Computed values

r²SCAN run on indium phosphide (InP) (space group No. 216), Ga_In at the P core of the 30° Shockley partial dislocation, Burgers vector 1/6⟨112⟩, line along ⟨110⟩, glide plane (111), core structure: glide set, with its core atoms paired along the line, one defect per 16.7 Å of line finished: dNN(Ga), bulk, q = 0 = 2.40 Å, Löwdin charge of Ga in the bulk, charge state 0 = 0.15 e, relaxation volume in the bulk, charge state 0 = -12.1 Å3